DFT results

We ran LAK on r²SCAN geometries on an In atom (bonded to 5 O and 1 H; to 6 O without the defect; 2.08 Å from the defect) at an O vacancy holding one H (charge -1; as H on metal; the missing O was bonded to 3 In and 1 Zn; nearest metals Zn at 1.5 Å, Zn at 1.7 Å, Zn at 1.8 Å, Zn at 2.4 Å and Zn at 3.2 Å) in InGaZnO4 in the amorphous phase (remark: such values missed their lab check, which had only other elements; a learned potential made the glass; metals trap two of the electrons, and in HSE06 such forms are almost never as stable as charge +1; includes a lasting rearrangement of the glass) and found that its QCC C_Q for In-115 is 142 MHz.